DFT results

Calculations on the P(Si) defect in monoclinic RbBaScSi₃O₉ (P2₁/c, #14) (crystallographic site 4e, x/a = 0.37, y/b = 0.74, z/c = 0.06) with r2SCAN with HSE06 band edges yield a transition level ε(-/+) measured from the VBM of 5.22 eV and a transition level ε(-/+) measured down from the CBM of 1.28 eV.

With DFT-r2SCAN, we obtain for the dilute limit of P doping in tetragonal SrAu₂Si₂ (I4/mmm, #139) (remark: it replaces Si; with a chemical potential of 0.0 eV for the replaced atom) a heat of solution with respect to the pure elemental solute of -0.34 eV.

Calculations on a cubic La₄As₃(100) slab (I-43d, #220) (As-terminated, with 2 La beneath and, on the other side, terminated by 2 La, with 2 As beneath) with r2SCAN+rVV10 yield an averaged surface energy E_surf of 1.13 J/m^2 and an average isotropic surface stress (positive = tensile) of 0.3 N/m.

With DFT-HSE06, we obtain for Ge on La's site next to Si on La's site in hexagonal La2O3 (P-3m1) (remark: some electrons of Ge_La–Si_La(-4) may be the host's own; Ge_La–Si_La(-4) may not be converged; the host may rearrange around Ge_La–Si_La(-4)) a transition level ε(4-/2-) measured from the VBM of 5.24 eV and a transition level ε(4-/2-) measured down from the CBM of 0.07 eV.

With DFT-HSE06, we obtain for the S(C)-Sc(Si) associate in 4H-silicon carbide a complex binding energy (energy cost of separating the pair) for (S(C)–Sc(Si)) (q = +1) formed from S(C) (q = +2) + Sc(Si) (q = -1) of 1.55 eV.

Calculations on K on Ba's site in Ba2CaWO6 (I4/m) with r2SCAN with HSE06 band edges yield a zero-phonon line for electron capture in charge state 0 of 3.36 eV, a lattice relaxation energy for electron capture by the 0 charge state of 1.46 eV, an average phonon energy ⟨ħω⟩ for electron trapping at a defect of charge 0 of 52 meV, a Huang–Rhys factor S (lower bound, electron capture, q = 0) of 28.3, a classical barrier for nonradiative electron capture in the 0 charge state of 0.62 eV and an emission peak energy for radiative electron capture in charge state 0 of 1.90 eV.

Calculations on the (001) surface of Sr2FeSbO6 (I4/m) (ending in FeSbO4 over Sr2O2, from the bulk band edges) with r2SCAN+U yield an electron affinity of 3.5 eV.

With r2SCAN with HSE06 band edges, we obtain for the S(Cd) defect in tetragonal Cd₄BeS₅ (I-4, #82) (remark: further charges may be stable) a N_unpaired (q = +2) of 0.00, a N_unpaired (q = +1) of 1, a N_unpaired (q = 0) of 0.00 and a N_unpaired (q = -2) of 0.00.